First-principles data

| Crystal | Symmetry | Functional | Optical dielectric constant | Refr. index | Optical anisotropy Δn | Normal-incidence reflectance below the band gap | Clamped-ion polarisability [Å³ per formula unit] |
|---|---|---|---|---|---|---|---|
| Lu$_5$O$_{12}$Y$_3$ | #24 | DFT-HSE06 | 3.59 | 1.90 | 0.002 | 0.096 | 31.6 |
| Mg14CoFeO16 | P4/mmm | DFT-HSE06 | 3.19 | 1.79 | 0.018 | 0.080 | 30.2 |